Task: estimate the r²SCAN result for V6WSi (Pm-3, #200).
Answer: formation energy -0.23 eV atom⁻¹

Task: estimate the r²SCAN result for Sc4CP (C2/c, #15).
Answer: total magnetic moment per atom 0.12 μ_B/atom

Q: What does r²SCAN give for PtCu5Zn4 (C2/m, #12)?
A: The mean Bader basin volume V_Bader of Pt is 18.8 Å3, the mean Bader basin volume V_Bader of Cu is 12.2 Å3 and the mean Bader basin volume V_Bader of Zn is 11.8 Å3.

Task: estimate the r2SCAN with spin–orbit coupling result for C16H14Ag4I5N (Pc).
Answer: spin splitting ΔE_VB 3 meV, valence-band spin-splitting constant 0.08 eV Å and conduction-band spin splitting Δ_c 0.00 meV

Q: What does r2SCAN+U give for sodium uranate(V) (Pnma, #62)?
A: The longitudinal wave velocity is 4.83 km s⁻¹, the shear sound velocity is 2.83 km s⁻¹, the Debye-averaged speed of sound is 3.14 km s⁻¹, the Θ_D is 387 K and the minimum phonon thermal conductivity is 1.0 W/(m K).

Q: What does r²SCAN give for Zn5Ga4 (I4/mmm)?
A: The formation energy is 0.11 eV atom⁻¹.

Q: What does r²SCAN give for Ba3Au2Zn4 (C2/m, #12)?
A: The bulk modulus B is 39 GPa.

Q: What does r²SCAN give for Sr2Au3In4Bi (P-4m2, #115)?
A: The N(E_F) with SOC is 0.35 per eV per atom.

Q: What does r2SCAN+rVV10 give for CrUSe4 (P2/m, #10)?
A: The calculated electronic band gap is 0.74 eV.

Q: What does r²SCAN give for diantimony tetroxide (Pna2_1, #33)?
A: The splitting of the top two valence bands is 0.00 eV.

Q: What does r²SCAN give for LaHSe (P63/mmc)?
A: The in-plane electron effective mass m*_ab is 0.41 m_0 and the electron effective mass along the c axis is 0.51 m_0.

Q: What does r²SCAN give for BaCu2SnGe (P4/nmm, #129)?
A: The L* value is 72, the CIELAB a* is 7, the CIE b* is 6 and the chroma C* is 9.

Q: What does r²SCAN give for Cs2Pt(CO3)2 (C2/m, #12)?
A: The mean Bader effective charge Q_B of Cs is 0.90 e, the mean Bader effective charge Q_B of Pt is 0.91 e, the mean Bader effective charge Q_B of C is 2.32 e and the mean Bader effective charge Q_B of O is -1.23 e.

Q: What does r²SCAN give for V2MnFeIr2Al2 (P-4m2, #115)?
A: The Drude plasma frequency is 1.67 eV, the RMS Fermi velocity is 2.45 ×10⁵ m/s, the electrical resistivity times electron MFP is 45.2 ×10⁻¹⁶ Ω m², the minimum plasma energy ħω_p is 1.60 eV, the ω_p,max is 1.70 eV and the resistivity–mean free path product along the best axis is 43.9 ×10⁻¹⁶ Ω m².

Task: estimate the r²SCAN result for AgCuSe4 (P2/c).
Answer: distance between the nearest copper and selenium atoms 2.37 Å and distance between the nearest silver and selenium atoms 2.62 Å

Task: estimate the r²SCAN result for Li3Tl3PtO8 (R-3m).
Answer: electric field gradient V_zz at Li 0.111 ×10²¹ V/m², η_Q(Li) 0.93, size of the Li NMR quadrupolar coupling C_Q 0.108 MHz, Li NQR frequency ν_NQR (highest line) 0.061 MHz, electric field gradient V_zz at Tl 21.7 ×10²¹ V/m² and η_Q(Tl) 0.02

Q: What does r²SCAN give for Pr4Pd10In21 (C2/m, #12)?
A: The partial DOS of Pr 5d states at E_F per eV and Pr atom is 0.60, the partial DOS of Pd 4d states at E_F per eV and Pd atom is 0.17, the partial DOS of In 5s states at E_F per eV and In atom is 0.052 and the partial DOS of In 5p states at E_F per eV and In atom is 0.25.

Task: estimate the r2SCAN+rVV10 result for Ba3ScP3 (Pnma, #62).
Answer: elastic constant C11 55.2 GPa, elastic constant C12 29.7 GPa, elastic constant C13 22.9 GPa, elastic constant C22 76.0 GPa, elastic constant C23 25.1 GPa and elastic constant C33 58.3 GPa

Task: estimate the r2SCAN+U+rVV10 shifted to the HSE06 gap result for InVI2F (P4/mmm, #123).
Answer: static refractive index n(0) 2.50, optical permittivity ε_opt 6.27, refractive index at 589 nm 2.81, long-wavelength birefringence 0.122, optical birefringence at 589 nm 0.089 and direct absorption edge (α = 1 μm⁻¹) 1.98 eV

Task: estimate the r2SCAN+rVV10 shifted to the HSE06 gap result for CH3NH3C4H5O6 (P1, #1).
Answer: static refractive index n(0) 1.56, optical permittivity ε_opt 2.43, refractive index at 589 nm 1.57, long-wavelength birefringence 0.106, optical birefringence at 589 nm 0.111 and Abbe number V_d 66

Task: estimate the r²SCAN result for Zr5MnZn4 (P4/mmm, #123).
Answer: maximum local spin magnetic moment μ_spin within a sphere 3.40 Bohr magnetons

Task: estimate the r2SCAN with spin–orbit coupling result for C16H16BFeP (P-1, #2).
Answer: spin splitting ΔE_VB 0.00 meV, valence-band spin-splitting constant 0.00 eV Å, conduction-band spin splitting Δ_c 0.00 meV and k-linear conduction-band spin-splitting coefficient 0.00 eV Å

Task: estimate the r2SCAN+rVV10 result for BeHBr (Cmc2_1, #36).
Answer: electric field gradient V_zz at Be -0.30 ×10²¹ V/m², η_Q(Be) 0.88, size of the Be NMR quadrupolar coupling C_Q 0.381 MHz, Be NQR frequency ν_NQR (highest line) 0.214 MHz, electric field gradient V_zz at H 1.51 ×10²¹ V/m² and η_Q(H) 0.30

Q: What does r²SCAN give for Pd3CuZn2 (Cmmm, #65)?
A: The average interband contribution to Im(ε) in the 800–2500 nm range is 27.

Q: What does r²SCAN give for Ca4Ag2Ge (R-3m, #166)?
A: The volume-normalized absorption cross section of a small nanosphere in water (400–700 nm) is 34 μm²/μm³ and the volume-normalized absorption cross section of a small nanosphere in water (700–1350 nm) is 5.9 μm²/μm³.

Q: What does r²SCAN give for BaFeIrP2 (I-4m2)?
A: The partial DOS of Ba 5d states at E_F per eV and Ba atom is 0.54, the partial DOS of Fe 3d states at E_F per eV and Fe atom is 1.25, the partial DOS of Ir 5d states at E_F per eV and Ir atom is 0.68 and the partial DOS of P 3p states at E_F per eV and P atom is 0.32.

Q: What does r2SCAN+rVV10 give for copper(I) selenide (C2/m, #12)?
A: The L* value is 70, the CIELAB a* is 2, the CIE b* is 7 and the chroma C* is 7.

Q: What does r²SCAN give for Cs2RbRuF6 (Fm-3m, #225)?
A: The mean Bader effective charge Q_B of Cs is 0.93 e, the mean Bader effective charge Q_B of Rb is 0.90 e, the mean Bader effective charge Q_B of Ru is 1.78 e and the mean Bader effective charge Q_B of F is -0.76 e.

Task: estimate the r2SCAN+rVV10 result for Ba2GaAsTe5 (Cmc21).
Answer: mean Bader effective charge Q_B of Ba 1.39 e, mean Bader effective charge Q_B of Ga 0.69 e, mean Bader effective charge Q_B of As 0.29 e and mean Bader effective charge Q_B of Te -0.75 e

Task: estimate the r²SCAN result for U2Nb3Ge4 (Pnma, #62).
Answer: mean Bader effective charge Q_B of U 1.25 e, mean Bader effective charge Q_B of Nb 0.79 e and mean Bader effective charge Q_B of Ge -1.22 e

Task: estimate the HSE06 result for Rb2InP (Amm2, #38).
Answer: calculated E_g^dir 0.74 eV and calculated energy gap including spin-orbit interaction 0.69 eV

Q: What does r2SCAN+rVV10 give for BaCuSe2 (P4/nmm, #129)?
A: The mean Bader effective charge Q_B of Ba is 1.45 e, the mean Bader effective charge Q_B of Cu is 0.42 e and the mean Bader effective charge Q_B of Se is -0.93 e.